[r2SCAN+rVV10] Ge2H6(ads) on clean Cu(111), molecularly adsorbed at 1.14 per nm² (remark: this method missed its lab check; partly dissociated, with a bond stretched by over 18%; at best metastable, as a reacted form is lower in r2SCAN+rVV10): adsorption energy (negative if bound) = -1.29 eV
[r2SCAN+rVV10] H2O2 adsorbed on Si(100)-(2×1), with one H on each dimer atom, coverage 0.85 per nm², intact (remark: not checked against measurements; at best metastable, as a reacted form is lower in r2SCAN+rVV10): adsorption energy (negative if bound) = -0.31 eV
[ωB97X-D3(BJ)] gaseous SnBr⁻, triplet, anion of: tin monobromide: ZPE correction = 0.012 eV, harmonic frequency = 188 1/cm
[PBEsol on r2SCAN geometries] Ru_i in amorphous InGaZnO4, E_F = (E_VBM + E_CBM)/2 (remark: not checked against measurements; a learned potential made the glass; the cell was lower at charge +3, which isn't counted): minimum-energy charge state q = 4 e
[scalar-relativistic Hartree-Fock] isolated system of one neutral helium atom and one neutral oxygen atom, zero of energy at infinitely separated atoms, lowest electronic state obtained (remark: not checked against measurements): interaction energy at a separation of 0.25 Å = 277.0 eV, interaction energy at a separation of 0.3 Å = 180.2 eV, interaction energy at a separation of 0.35 Å = 119.6 eV, interaction energy at a separation of 0.4 Å = 80.55 eV, interaction energy at a separation of 0.45 Å = 54.97 eV, interaction energy at a separation of 0.5 Å = 38.00 eV
[r2SCAN+rVV10] (001)-oriented polar orthorhombic Hf0.5Zr0.5O2 (space group Pca2_1) between short-circuited carbon-terminated TiC(111) electrodes, 8 cation planes thick, ordered alloy, rock-salt TiC strained to fit the film, single domain, polarization counted from cubic fluorite (remark: this method missed its lab check; an electrode reconstructed; an interface reacted; includes any change in the interface's bonding): change in electron barrier height on polarisation reversal (pointing away from the electrode minus towards it) = -0.21 eV, n-type Schottky barrier shift for P away from the electrode relative to P toward it, rescaled to a thick ferroelectric layer = -0.20 eV, effective screening length of the electrodes = -0.016 angstrom
[LAK on r2SCAN geometries] a-InGaZnO (In:Ga:Zn = 2:1:2), In atom (neighbours O at 2.06, 2.07, 2.13 and 2.13 Å; nearest metal Zn at 3.14 Å; 1.91 Å from the defect) at an O vacancy (charge +1; the missing O was bonded to 1 In, 1 Ga and 1 Zn; nearest metals Zn at 1.8 Å, In at 1.9 Å, Ga at 2.4 Å, Zn at 3.0 Å and In at 3.3 Å) (remark: not checked against measurements; a learned potential made the glass; the isotropic part lacks core polarization; this form is never the stable one in HSE06): isotropic hyperfine parameter a for In-115 = 864 MHz, smallest-magnitude principal value of the ¹¹⁵In hyperfine tensor = 822 MHz, ¹¹⁵In HFCC (intermediate-magnitude principal component) = 825 MHz, ¹¹⁵In hyperfine coupling tensor principal component (largest in magnitude) = 946 MHz
[hybrid DFT (HSE06)] low quartz (silicon(IV) oxide), pair made of a B atom occupying a Si lattice site and a Sn atom occupying a Si lattice site (BSi–SnSi), charge 0, spin 1/2, about C1 symmetry, nucleus: Si with 4 O at 1.60 to 1.62 Å, 3.44 Å from the atom with the most spin (remark: the isotropic part lacks core polarization): eigenvalue of A(²⁹Si) closest to zero = 0.46 MHz, ²⁹Si hyperfine parameter A_2 (principal values ordered by magnitude) = 1.28 MHz, ²⁹Si principal hyperfine coupling constant of largest magnitude = 1.40 MHz